We ran r²SCAN on the (107) ZrNi2BeBC surface (I4mm, #107) (spin-unpolarized) and found that its E_surf is 2.2 J m-2.
We ran r²SCAN+rVV10 on a (0001) slab of nevskite (bismuth monoselenide) and found that its E_surf is 0.1 J m-2.
We ran r²SCAN on the (001) Cs6CdGeSb4 surface (P21/m, #11) and found that its E_surf is 0.1 J m-2.
We ran r²SCAN on the (10-14) ScV3B8 surface (P6/mmm, #191) and found that its E_surf is 2.5 J m-2.
We ran r²SCAN+rVV10 on the (010) ordered Sn0.5Ge0.5Se0.5S0.5 surface (Pmn21, #31) and found that its E_surf is 0.3 J m-2.
When the (01-13) surface of CsHg2AlSe4 (P3121) is calculated with r²SCAN, the E_surf is 0.3 J m-2.
When the (0001) SiPF7 surface (R3m, #160) is calculated with r²SCAN+rVV10, the E_surf is 0.1 J m-2.
We ran r²SCAN on the (201) Ho2Ir surface (Pnma, #62) and found that its E_surf is 1.2 J m-2.
We ran r²SCAN on the (211) surface of Zr4Ni4GaGe2As (I-42m) (no spin) (remark: may be polar) and found that its E_surf is 2.3 J m-2.
We ran r²SCAN on the (111) BeGeP2 surface (I-42d, #122) (remark: may be polar) and found that its E_surf is 1.3 J m-2.
We ran r²SCAN on the (2-1-13) surface of LaAgTi2O6 (R3) (remark: may be polar) and found that its E_surf is 1.3 J m-2.
When the (103) HfZrCu surface (I4mm, #107) is calculated with r²SCAN, the E_surf is 1.9 J m-2.
We ran r²SCAN on the (150) CrB-type tantalum monoboride surface and found that its E_surf is 3.7 J m-2.
We ran r²SCAN+rVV10 on the (100) MgCd2As2 surface (P42/nmc, #137) and found that its E_surf is 0.7 J m-2.
When the (111) surface of CuTaO3 (C2/m) is calculated with r²SCAN+U (remark: perhaps lowered by a distortion), the E_surf is 0.8 J m-2.
When the (321) Zn4B6O12Se surface (I-43m, #217) is calculated with r²SCAN (remark: may be polar), the E_surf is 1.2 J m-2.